polar orthorhombic (Pca21) Hf₀.₅Zr₀.₅O₂ with Ca on 3.12% of the cation sites and compensating vacancies on 1.56% of the O sites, (001) film, +2% biaxial strain, Zr₁₆Hf₁₅CaO₆₃ SQS cell, homogeneous polarization switching via Pbcm with O crossing the cation planes | PBEsol (remark: not checked against measurements) | polarisation switching barrier: 154.5 meV per formula unit | energy difference between the reversed and initial states at fixed dopant positions: 0.6 meV per formula unit | ferroelectric polarization P_s along c, half of the total reversal 2P_s: 68.1 μC/cm²